Calculations on a Pt–Zn defect pair (PtSi–ZnSi) in diamond cubic Si in Fd-3m, cubic (charge -1, spin 1/2, about Cs symmetry, nucleus: Pt with 3 Si at 2.32 to 2.34 Å and 1 Zn at 2.54 Å, part of the defect and with the most spin) with HSE06 (remark: transition-metal guests' couplings missed their lab check; sensitive to the k-mesh; much of the isotropic part may be the PAW potential's error; rough, as it's sensitive to the k-mesh; the orbital term is left out, and may be large) yield a smallest-magnitude principal ¹⁹⁵Pt HFCC of 185 MHz, an intermediate-magnitude principal value of the ¹⁹⁵Pt hyperfine tensor of -594 MHz, a platinum-195 hyperfine interaction principal value of largest magnitude of -597 MHz and a core-polarization contribution to the isotropic ¹⁹⁵Pt hyperfine coupling of -170 MHz.